Calculated properties

compound; system; method; conduction band minimum below the vacuum level [eV]
In1 Te1; sheet; DFT (PBE); 4.09